{"formula": "Al3Ga3N5As", "sg": "P3m1, no. 156", "xc": "DFT (r2SCAN)", "calculated bandgap energy [eV]": 0.00}
{"formula": "Ni5SnAs2", "sg": "Immm, no. 71", "xc": "HSE12s", "calculated bandgap energy [eV]": 0.00}
{"formula": "CrPt4", "sg": "I4/m, no. 87", "case": "on the lattice of CrRh4", "xc": "PBEsol+SOC", "calculated bandgap energy [eV]": 0.00}
{"formula": "In2Ga3As2Bi3", "sg": "Imm2", "case": "+1.5% biaxial strain in the (001) plane, other dimensions held", "xc": "SOGGA", "calculated bandgap energy [eV]": 0.00}
{"formula": "Mn4FePtPd4", "sg": "P4mm", "xc": "hybrid DFT (HSE06)", "remark": "not the ground state", "calculated bandgap energy [eV]": 0.00}
{"formula": "MnCo2Pb", "sg": "Fm-3m", "case": "+1.5% uniaxial strain along [001]", "xc": "DFT (PBEsol)", "calculated bandgap energy [eV]": 0.00}
{"formula": "MgHg3S4", "sg": "R3m", "xc": "hybrid DFT (HSE06)", "calculated bandgap energy [eV]": 0.97}
{"formula": "La2Ir3CuGa4", "sg": "P-4m2, no. 115", "case": "+1% biaxial strain in the (110) plane", "xc": "hybrid DFT (HSE06)", "calculated bandgap energy [eV]": 0.00}
{"formula": "Mg3Nb2O8", "sg": "C2/m, no. 12", "case": "-1% uniaxial strain along [100]", "xc": "WC", "calculated bandgap energy [eV]": 4.33}
{"formula": "Bi3InS6", "sg": "R3m, no. 160", "case": "at 1 GPa", "xc": "HSE06+D3", "calculated bandgap energy [eV]": 1.46}
{"formula": "Y3Hg2Al7", "sg": "R-3m, no. 166", "xc": "hybrid DFT (HSE06)", "calculated bandgap energy [eV]": 0.00}
{"formula": "ordered HfGa0.5Al1.5", "sg": "R-3m, no. 166", "xc": "r2SCAN+SOC", "calculated bandgap energy [eV]": 0.00}
{"formula": "SrAg2GeS2Se2", "sg": "C2, no. 5", "xc": "hybrid DFT (HSE06)", "calculated bandgap energy [eV]": 1.15}
{"formula": "In5P2As2Sb", "sg": "R3m", "xc": "rSCAN", "calculated bandgap energy [eV]": 0.00}
{"formula": "CdHg4Se2Te3", "sg": "I-4m2", "xc": "B3LYP", "calculated bandgap energy [eV]": 0.25}
{"formula": "Ba3CaTi4O10", "sg": "I4/mmm, no. 139", "xc": "HISS", "calculated bandgap energy [eV]": 0.00}
{"formula": "BaCaSnBiO6", "sg": "F-43m, no. 216", "case": "at 6 GPa", "xc": "TPSS", "calculated bandgap energy [eV]": 0.00}
{"formula": "C14H8N2Se3", "sg": "Pca21, no. 29", "xc": "HSE06+D3", "calculated bandgap energy [eV]": 1.93}
{"formula": "La6GaPb2", "sg": "Amm2, no. 38", "xc": "hybrid DFT (HSE06)", "calculated bandgap energy [eV]": 0.00}
{"formula": "VSnS3Se", "sg": "Ima2, no. 46", "case": "+2% biaxial strain in the (001) plane, other dimensions held", "xc": "hybrid DFT (HSE06)", "calculated bandgap energy [eV]": 0.00}
{"formula": "CsK2MnSe4", "sg": "I-42m, no. 121", "case": "spins up-up-down", "xc": "hybrid DFT (HSE06)", "calculated bandgap energy [eV]": 1.46}
{"formula": "MgHfZn", "sg": "P4/nmm, no. 129", "xc": "hybrid DFT (HSE06)", "calculated bandgap energy [eV]": 0.00}
{"formula": "CuAuLi8", "sg": "I41/a, no. 88", "case": "+0.5% biaxial strain in the (001) plane", "xc": "HSE12s", "calculated bandgap energy [eV]": 0.00}
{"formula": "RbK2Cu3As2", "sg": "R-3m, no. 166", "xc": "hybrid DFT (HSE06)", "calculated bandgap energy [eV]": 2.03}